First-principles data

When the recoil ejection of WH from the surface of initially clean W(110) with 21.2 H atoms added per nm² (collective kick of the WH unit (shared ligands in) along the surface normal, outward, 10 W–W, 3 W–H and 1 H–W bonds to the surface, W at −1.21 Å relative to the highest atom, 0.85 nm² cell, 0 K) is calculated with r²SCAN molecular dynamics (remark: not checked against measurements), the estimated outward translational kinetic energy of emitted WH4 far from the surface, given a recoil of 10.95 eV is 0.09 eV and the estimated outward translational kinetic energy of emitted WH4 far from the surface, given a recoil of 16.32 eV is 5.65 eV.